interstitial H near the interface of a-SiO2 on a-InGaZnO4 (interface model 2), 4.0 Å into the amorphous SiO2 from interface 2, bonded to 1 O at charge +1, bonded to 1 Si at charge -1 by HISS (remark: one site in one model; one charge is only metastable; its depth differs with its charge; the same calculation in HSE06 missed its lab check) => thermodynamic charge-state transition energy (+1/0) measured from the valence band top of amorphous InGaZnO4 6.15 eV, thermodynamic charge-state transition energy (+1/-1) measured from the valence band top of amorphous InGaZnO4 4.64 eV
complex of one oxygen vacancy and 2 hydrogen atoms near the a-Al2O3/a-InGaZnO4 interface, 1.5 Å into the amorphous InGaZnO4 from interface 1 by DFT-r2SCAN (remark: one site in one model; one charge is only metastable; the passivant doesn't stay bonded at the defect; includes a wider rearrangement of the stack; the same calculation in HSE06 missed its lab check) => thermodynamic charge-state transition energy (+4/+3) measured from the valence band top of amorphous InGaZnO4 2.83 eV
O vacancy near the amorphous HfO2/amorphous InGaZnO4 interface, 4.0 Å into the amorphous InGaZnO4 from interface 1, at a site bonded to 3 Ga by HISS (remark: one site in one model; the glass itself may hold the carrier; includes a wider rearrangement of the stack; not converged with the cell's size; a lower structure may be missing; the same calculation in HSE06 missed its lab check) => thermodynamic charge-state transition energy (+2/0) measured from the valence band top of amorphous InGaZnO4 3.47 eV